Calculated properties

When the boron–boron complex (BC–BC) in 3C-silicon carbide in F-43m (3C polytype, charge -1, spin 1/2, about C2v symmetry, nucleus: Si with 2 C at 1.88 Å and 2 B at 1.96 to 1.97 Å, 1.96 Å from the atom with the most spin) is calculated with r2SCAN on HSE06 geometries (remark: the isotropic part lacks core polarization), the ²⁹Si a_iso is 11.6 MHz and the anisotropic part b of the silicon-29 hyperfine interaction (where A∥ = a + 2b) is -24.2 MHz.